Ni2AuF6 (P21/c) by r2SCAN+U -> G-modulus 29 GPa, elastic modulus 77 GPa
ScWAs3 (Cm) by PET-MAD, harmonic, on a structure that the potential relaxed and DFT didn't -> lowest Γ-point optical phonon frequency from a machine-learned potential (negative if imaginary) 14 cm^-1, MLIP highest zone-center phonon frequency without the non-analytical correction 289 cm^-1, phonon ω_min over cell-doubling q (ML potential, < 0 if imaginary) 6 cm^-1, frequency of the most unstable phonon mode with a machine-learned interatomic potential (negative, or 0 if all modes are stable) 0 cm^-1, phonon ω_max (MLIP) 298 cm^-1, average phonon frequency from a machine-learning interatomic potential 167 cm^-1
Ta2VN5 (Pnma) by r2SCAN -> formation energy -1.08 eV per atom
V3As2O9 (P21) by r2SCAN+U -> maximum spin polarization of the current over all directions 0.00 %, maximum altermagnetic spin splitting 0.00 eV, average AM spin splitting 0.000 eV, stabilization energy of the best altermagnetic state over the best non-altermagnetic state -2.1 meV per magnetic atom
RbAuCl3 (I4/mmm) by HSEsol -> mean atomic volume 28.9 Å³/atom
VRu2B (Cmce) by PET-OMat, harmonic, on a structure that the potential relaxed and DFT didn't -> lowest Γ-point optical phonon frequency from a machine-learned potential (negative if imaginary) 102 cm^-1, MLIP highest zone-center phonon frequency without the non-analytical correction 642 cm^-1, phonon ω_min over cell-doubling q (ML potential, < 0 if imaginary) 57 cm^-1, frequency of the most unstable phonon mode with a machine-learned interatomic potential (negative, or 0 if all modes are stable) 0 cm^-1, phonon ω_max (MLIP) 643 cm^-1, average phonon frequency from a machine-learning interatomic potential 277 cm^-1
CoPd11Si6 (Amm2) by r2SCAN -> maximum on-site magnetic moment 1.40 μB, μ_0M_s 0.00 T, modulus of the electron spin polarization P(EF) 0.00 %, energy advantage of parallel spin alignment over the best alternative arrangement -10 meV per magnetic atom
PdIn2Se4 (P4/mcc) by PET-MAD, harmonic, on a structure that the potential relaxed and DFT didn't -> lowest Γ-point optical phonon frequency from a machine-learned potential (negative if imaginary) 35 cm^-1, MLIP highest zone-center phonon frequency without the non-analytical correction 235 cm^-1, phonon ω_min over cell-doubling q (ML potential, < 0 if imaginary) 27 cm^-1, frequency of the most unstable phonon mode with a machine-learned interatomic potential (negative, or 0 if all modes are stable) 0 cm^-1, phonon ω_max (MLIP) 235 cm^-1, average phonon frequency from a machine-learning interatomic potential 134 cm^-1
Ni3PdSb3 (Pmn21) by r2SCAN+rVV10 -> total magnetic moment per atom 0.00 μ_B/atom
FeTa3N6 (Ia-3) by r2SCAN -> crystallographic density Dx 9.97 g/cm3, E_compound − E_competing phases 89 meV/atom, atomisation energy per atom 6.69 eV per atom
NiPd2O5 (P-3) by r2SCAN+U+rVV10 -> crystallographic density Dx 7.11 g/cm3, E_compound − E_competing phases 33 meV/atom
MoPt3P5 (P3m1) by r2SCAN+rVV10 (remark: the magnetic order is undecided) -> maximum on-site magnetic moment 0.86 μB, μ_0M_s 0.08 T, modulus of the electron spin polarization P(EF) 0.00 %, energy advantage of parallel spin alignment over the best alternative arrangement 1 meV per magnetic atom
CuMn2S3 (Ibam) by r2SCAN -> G-modulus 16 GPa, elastic modulus 43 GPa
ZrFe2Co2Si2 (Pnnm) by r2SCAN -> G-modulus 86 GPa, elastic modulus 222 GPa
W2NiCu (P1) by r2SCAN -> maximum on-site magnetic moment 0.47 μB, μ_0M_s 0.02 T, modulus of the electron spin polarization P(EF) 4 %, energy advantage of parallel spin alignment over the best alternative arrangement 6 meV per magnetic atom
Zn4HfN4 (P1) by r2SCAN -> crystallographic density Dx 7.76 g/cm3, E_compound − E_competing phases 67 meV/atom, atomisation energy per atom 3.96 eV per atom
diarsenic tritelluride (P31) by r2SCAN+rVV10 -> total magnetic moment per atom 0.00 μ_B/atom
BaCoPtO4 (P-1) by r2SCAN+U (remark: the magnetic order is undecided) -> total magnetic moment per atom 0.21 μ_B/atom
Na4SrLa3Ta2V6O24 (R32), bands: r2scan, kelvin: 600 by r2SCAN+DMFT on the frontier bands at 600 K -> instantaneous on-site magnetic moment along a single axis from dynamical mean-field theory applied to the frontier bands 1.08 μB
Cu3PdSbSe5 (Pma2) by r2SCAN+rVV10 -> mean atomic volume 21.2 Å³/atom
Sc5Ge2 (Ibam) by PET-OMat, harmonic, on a structure that the potential relaxed and DFT didn't -> lowest Γ-point optical phonon frequency from a machine-learned potential (negative if imaginary) -76 cm^-1, MLIP highest zone-center phonon frequency without the non-analytical correction 304 cm^-1, phonon ω_min over cell-doubling q (ML potential, < 0 if imaginary) -95 cm^-1, frequency of the most unstable phonon mode with a machine-learned interatomic potential (negative, or 0 if all modes are stable) -95 cm^-1, phonon ω_max (MLIP) 304 cm^-1
ScSiO3 (P21/c) by r2SCAN -> crystallographic density Dx 3.42 g/cm3, E_compound − E_competing phases 44 meV/atom, atomisation energy per atom 6.72 eV per atom
Hf5Nb3 (Immm) by PBEsol -> crystallographic density Dx 12.17 g/cm3, density of states at the Fermi level 1.25 per eV per atom
ScAgSb2 (P4/nmm) by r2SCAN+rVV10 -> total magnetic moment per atom 0.00 μ_B/atom
chromium(V) fluoride (Pbcm) by derived from the RPA on the spins' coupling (on r2SCAN+U's orbitals) -> ΔE_RPA = E(FM) − E(lowest antiparallel order) 3 meV per magnetic atom
ZnInGaS4(001) (P21/m) by r2SCAN+rVV10 -> surface formation energy 0.14 J m⁻²
Cu3GaO6 (R-3m) by r2SCAN -> formation energy -0.84 eV per atom
Y2Rh3AuZn2 (P4/mmm) by r2SCAN+rVV10 -> G-modulus 52 GPa, elastic modulus 138 GPa
TcNiSi2 (Pnma) by r2SCAN -> mean atomic volume 12.8 Å³/atom
ScNb2Se (P4/nmm) by r2SCAN -> formation energy -0.74 eV per atom
SnSiO4 (I-42m) by r2SCAN+rVV10 -> formation energy -2.19 eV per atom
ZnZrN2 (P63mc) by r2SCAN -> crystallographic density Dx 6.24 g/cm3, E_compound − E_competing phases -54 meV/atom, atomisation energy per atom 5.31 eV per atom